DFT results

r2SCAN+rVV10 shifted to the HSE06 gap predicts that YCs2P2S7 [C2] has an index of refraction at 25° to the a-axis for a wavelength of 589 nm of 2.16, a refractive index n_b at 589 nm of 2.24 and a refractive index at 589 nm at 45° to the c axis of 2.29.
r2SCAN+U predicts that MnLi5Cl8 [Cmmm] has an effective electron mass in the a direction of 1.9 m₀.
r2SCAN predicts that LaAcO4 [Cm] has an E above hull of 8 meV/atom, an atomization energy per atom of 6.24 eV per atom, a ρ of 7.27 g/cm3 and a formation enthalpy with spin-orbit coupling of -3.104 eV per atom.
r2SCAN gives Ba3Sr2Ca3 [Pmmn] a total magnetic moment per atom of 0.01 μB/atom.